Computed values

orthorhombic O$_6$PbTi$_2$ (Pbcn, No. 60) was studied in HSE06, of the electrons alone, at long wavelengths, where its birefringence equals 0.125 and its refractive index equals 2.398.